Within HSE, the neutral S self-interstitial in W4STe7 (Cm) (24-atom supercell, referenced to the pure elements) (remark: doubtful: it includes the strain energy of another functional's geometry) is found to have an E_form of 1.72 eV.
A Mn dopant on a Co site in Co8RhS8 (I4/mmm) (1 out of 16) was studied in r²SCAN (remark: doubtful: the cells may be in different spin or electronic states, so their differences needn't come from the stated change), where its cell parameter a equals 6.996 Å, its unit-cell parameter c equals 9.917 Å and its change in cell volume per atom equals 2.830 %.
The (100) face of BiCuBaAs (P4/nmm) (8.7 Å slab) was studied in r²SCAN (remark: doubtful: it includes the strain energy of another functional's geometry), where its surface energy σ equals 0.45 J/m2.
Within optB88-vdW, a Ga dopant on a Si site (site 5 of 5) in Si5GeSn4 (C2) (1 out of 15) is found to have a calculated HOMO-LUMO gap of 0.000 eV.